Simulation summary

| formula | symmetry | case | theory | electron work function [eV] |
|---|---|---|---|---|
| SiC3 | R3m | (11-20) surface, 7.1 Å film | PBEsol | 5.06 |
| delta-SnAu(10-10) surface | P6₃/mmc, No. 194 | film thickness 3.8 Å | PBE | 4.19 |
| PdCo₃(100) surface | Imm2, No. 44 | film thickness 3.9 Å | PBEsol | 4.67 |
| NiAs2 | C2/c | (001) surface, 13.1 Å film | PBEsol | 4.82 |
| PdNiGe2 | P21/m | (010) surface, 3.5 Å film | PBE | 4.66 |
| Pd₄Se(001) surface | P-42₁c, No. 114 | film thickness 11.3 Å | PBE | 4.58 |
| Ag₃Au | - | (0001) thin film, roughly 9 Å in thickness, outermost Ag sites occupied by Pt | PBE | 5.46 |
| Fe2Co2Ni | C2/m | (001) surface, 10.9 Å film | PBE | 4.15 |
| Mo₂SiGe | - | (100) thin film, roughly 10 Å in thickness, outermost Mo sites occupied by V | PBEsol | 4.32 |
| Sn₂CuAu(001) surface | Pnnm, No. 58 | film thickness 8.6 Å | LDA | 4.58 |
| WGe2 | I4/mmm | (100) surface, 5.0 Å film | PBEsol | 4.61 |
| Bi₂Sn₂Ni₃(001) surface | C2/m, No. 12 | film thickness 10.4 Å | LDA | 4.44 |